First-principles data

Q: What does r²SCAN+rVV10 give for BuSH adsorbed on bare cubic TaN(100), distorted (coverage 0.65 per nm², intact) (remark: the thin slab distorts; the surface is metastable, as it has a lower form)?
A: The shortest S-Ta bond length between adsorbate and surface is 2.63 Å, the largest change in S-C bond length on adsorption is 0.014 Å and the largest change in C-H bond length on adsorption is 0.011 Å.